With PBEsol, we obtain for trigonal BaBiPO6 in #149 (remark: doubtful) a m_h* (harmonic average over directions) of 4.542 mₑ.
Calculations on rhombohedral CuInSi2O6 in #146 (under biaxial strain of +1% in the (0001) plane) with HSE06 (remark: doubtful) yield a m_h* (harmonic average over directions) of 3.674 mₑ.